First-principles data

| compound | symmetry | system | theory | remark | vertical emission energy for radiative capture of a hole by the defect in charge state -1 [eV] | E_abs for hole photoemission to the valence band from q = 0 (vertical) [eV] |
|---|---|---|---|---|---|---|
| monoclinic HfO2 | P21/c | Mn on Hf's site, net spin 3 μB at charge 0 and 4 μB at charge -1 | HISS | the host also self-traps holes; such values missed their lab check | 0.79 | 3.59 |